CoRu3Ni2Si3 in I-4m2 by AM05 (remark: doubtful: it includes the strain energy of another functional's geometry) -> ΔH<sub>f</sub> 0.03 eV per atom